Al2Cu (space group P-3m1), +2% biaxial strain in the (0001) plane; r2SCAN; calculated electronic band gap: 0.0 eV [expt.: unstrained Al2Cu (Al2Cu type, I4/mcm): band gap 0 eV (a metal, no gap)]
Hf3SnS8 (space group P-3m1); HSE06; calculated electronic band gap: 1.8 eV